thermal ALD of Ir on Ir(111) from Ir(EtCp)(CO)2, then H2O, doses: 10 Pa for 2 s then 100 Pa for 10 s, with 5 s purges; a mean-field microkinetic model on RPBE//rev-vdW-DF2 (worse than guessing on published processes) (remark: this model missed its lab check; the precursor already loosens a ligand as it lands; the model has no sink for the precursor's carbon, so any that stays limits growth; unlimited, CVD-like growth from an endless supply of gas, with solid C favoured); net Ir growth per cycle at 300 °C: 0.24 atoms/nm²; net Ir growth per cycle at 400 °C: 5.2 atoms/nm²